Task: estimate the r2SCANh, of the electrons alone, at long wavelengths result for Tm₂Te₄O₁₁ [C2/c, monoclinic].
Answer: birefringence 0.272 and refractive index 2.059

Q: What does r2SCANh, of the electrons alone, at long wavelengths give for NaNbO2 [P63/mmc]?
A: The birefringence is 1.332 and the refractive index is 2.755.

Task: estimate the r2SCAN, of the electrons alone, at long wavelengths result for InAgGeSe₄ [I4̄, tetragonal].
Answer: birefringence 0.003 and refractive index 2.806

Task: estimate the PBE0, of the electrons alone, at long wavelengths result for ZrSnO4 [P2/c].
Answer: birefringence 0.064 and refractive index 2.028